crystal & space group & method & density of states within about 0.2 eV of the Fermi level [states/eV per atom] \\
\hline
WN & P63/mmc & r2SCAN meta-GGA & 0.310 \\